[transition-state theory on optB88-vdW//r²SCAN+rVV10 (no better than guessing on published processes)] bare W(110) versus amorphous SiO2 with 4.1 OH per nm², initial uptake of tetrakis(ethylmethylamido)hafnium after the inhibitor aniline (100 Pa; a full layer wherever it stays), precursor at 10 Pa (remark: r2SCAN+rVV10 missed its lab check on sticking probabilities; first steps on ideal surfaces, not a film's selectivity; one patch of a glass that a learned potential made; the slab has a lower form; this approach missed its lab check on selectivity; uptake on SiO2 may be too high; uptake on W(110) is rough): log10(R_W(110)/R_SiO2) for uptake at 150 °C = -1.4, log10(R_W(110)/R_SiO2) for uptake at 250 °C = -3.2, log10(R_W(110)/R_SiO2) for uptake at 350 °C = -4.5